First-principles data

InGaZnO4 (amorphous, quench rate = 3 K/ps), In atom (bonded to 6 O at 2.10 to 2.24 Å), pristine, quenched model 4 by DFT-r2SCAN (remark: such values missed their lab check, which had only other elements; a learned potential made the glass; the sign means little, as η is near 1) -> ¹¹⁵In nuclear quadrupole coupling constant (C_Q) -132 MHz, asymmetry parameter of the nuclear quadrupole interaction 0.90